DFT results

Within HSE06 (relaxed in HSE06) + transition-state theory with r2SCAN prefactors, H_i in a-In-Ga-Zn-O (In:Ga:Zn = 1:1:2) (site-averaged) (remark: a learned potential made the glass; not checked against measurements; leaves out hops that are too fast for the theory, which lowers the mean) is found to have an order of magnitude (log10) of the per-second rate at which the proton moves to another O by its lowest-barrier hop at 400 °C, charge state +1 of 8.1.
missing oxygen atom in amorphous In-Mg oxide with an In-to-Mg atomic ratio of 5:1 (site-averaged) was studied in HSE06 + transition-state theory with r2SCAN prefactors (remark: a learned potential made the glass; not checked against measurements), where its log10 of the vacancy hop rate (s⁻¹), lowest-barrier hop, charge state +2, 100 °C equals 4.7, its log10 of the vacancy hop rate (s⁻¹), lowest-barrier hop, charge state +2, 250 °C equals 7.1 and its log10 of the vacancy hop rate (s⁻¹), lowest-barrier hop, charge state +2, 400 °C equals 8.4.
Within DD-PBE0 + transition-state theory with r2SCAN prefactors, O_i in a-In-Ga-Zn-O (In:Ga:Zn = 10:1:1) (site-averaged) (remark: a learned potential made the glass; not checked against measurements; it may sooner change its charge at most sites; a lower hop is often missed) is found to have a log₁₀(k/s⁻¹) for the lowest-barrier hop of the excess oxide ion, q = -2, 100 °C of 0.5, a log₁₀(k/s⁻¹) for the lowest-barrier hop of the excess oxide ion, q = -2, 250 °C of 4.0 and a log₁₀(k/s⁻¹) for the lowest-barrier hop of the excess oxide ion, q = -2, 400 °C of 6.0.
interstitial H in amorphous In-Ga-Zn oxide (In:Ga:Zn = 1:4:1) (mean over sites) was studied in HSE06 (relaxed in HSE06) + transition-state theory with r2SCAN prefactors (remark: a learned potential made the glass; not checked against measurements; in r2SCAN it would probably ionise first at some sites), where its log10 rate constant (s⁻¹) at 100 °C for M–H → M′–H transfer over the lowest barrier, q = -1 equals 0.9.